Calculated properties

* near-interfacial V_O defect with one H atom added, a-HfO2 on a-In3GaZn2O8, in the amorphous In3GaZn2O8, 1.2 Å away from interface 1: HSE06 (remark: one site in one model; the passivant doesn't stay bonded at the defect; a nearby site is lower; a lower state of another sort isn't counted; includes a wider rearrangement of the stack; its depth differs with its charge; this method missed its lab check) +3/+2 CTL referenced to the VBM of amorphous In3GaZn2O8 1.09 eV
* oxygen vacancy near the a-Al2O3/a-In3GaZn2O8 interface, d = 0.1 Å from interface 1 into a-In3GaZn2O8, first shell 1 Al / 1 Ga / 1 In: TASK (remark: one site in one model; one charge is only metastable; the glass itself may hold the carrier; a lower structure may be missing; the same calculation in HSE06 missed its lab check) +2/0 CTL referenced to the VBM of amorphous In3GaZn2O8 2.41 eV